Calculations on Rh₅B₄ (rhodium boride) (P6₃/mmc) (+1.2% (10-10) biaxial strain) with DFT-PBEsol (remark: doubtful) yield a density of states within about 0.4 eV of the Fermi energy of 0.329 states/eV per atom.

With DFT (LDA), we obtain for Ba₂FeNbO₆ (barium iron niobium oxide) (P4/mmm) (FM spin arrangement) a density of states within about 0.4 eV of the Fermi energy of 0.227 states/eV per atom, a spin polarization around the Fermi energy of -40.93 % and a largest on-site spin moment of 3.254 μB.

With PBE+D3(BJ), we obtain for Te (C2/m) a density of states within about 0.4 eV of the Fermi energy of 0.521 states/eV per atom and a relative energy E_rel (reference: P3121 structure) of 24.31 meV/atom.

Calculations on Zr₄Ti₂NbN₇ (zirconium titanium niobium nitride) (R-3m) (-1% (0001) biaxial strain) with DFT-PBE yield a density of states within about 0.4 eV of the Fermi energy of 0.388 states/eV per atom, an energy difference ΔE with respect to the unstrained lattice of 3.018 meV/atom and a mean biaxial stress (tension positive) of -4.429 GPa.

With r²SCAN+SOC, we obtain for S₅Se₅Ta₂W₃ (Cm) a density of states within about 0.4 eV of the Fermi energy of 0.253 states/eV per atom.

Calculations on ordered Sn₀.₂₅Ge₀.₅₆₂₅Si₀.₁₈₇₅ (P3m1) with DFT-PBEsol yield a density of states within about 0.4 eV of the Fermi energy of 0.129 states/eV per atom.

With DFT-r2SCAN, we obtain for HfTaTi₂O₈ (hafnium tantalum titanium oxide) (Pmmm) (+0.5% (001) biaxial strain) a density of states within about 0.4 eV of the Fermi energy of 0.359 states/eV per atom, a spin polarization around the Fermi energy of 55.76 %, a largest on-site spin moment of 0.489 μB, an energy difference ΔE with respect to the unstrained lattice of 0.862 meV/atom and a mean biaxial stress (tension positive) of 2.842 GPa.

Calculations on Ge₂PbSi (P3m1) with WC yield a density of states within about 0.4 eV of the Fermi energy of 0.163 states/eV per atom.

With rev-vdW-DF2, we obtain for Co₆ZrSnGe₅ (cobalt zirconium tin germanide) (P-6m2) a density of states within about 0.4 eV of the Fermi energy of 0.751 states/eV per atom.

Calculations on GaIn₂Sb₃ (gallium indium antimonide) (Cmcm) with r²SCAN+D3(BJ) yield a density of states within about 0.4 eV of the Fermi energy of 0.512 states/eV per atom.

Calculations on TiZrTaNbS8 (P2/m) with DFT (LDA) yield a density of states within about 0.4 eV of the Fermi energy of 0.404 states/eV per atom.

Calculations on VHfTaC₃ (vanadium hafnium tantalum carbide) (P-3m1) (-1.6% axial strain in the [0001] direction) with DFT-PBE yield a density of states within about 0.4 eV of the Fermi energy of 0.334 states/eV per atom, an energy difference ΔE with respect to the unstrained lattice of 4.072 meV/atom and a uniaxial stress (tension positive) of -7.246 GPa.